DFT results

compound; case; theory; remark; shortest edge of the pseudocubic cell [Å]; middle edge of the pseudocubic cell [Å]; longest edge of the pseudocubic cell [Å]
antipolar orthorhombic (Pbca) Hf0.5Zr0.5O2 with Al on 6.25% of the cation sites and Ta on 6.25% of the cation sites; stress-free, one quasi-random Hf14Zr14Al2Ta2O64 cell; DFT (PBEsol); not checked against measurements; 4.973; 5.034; 5.202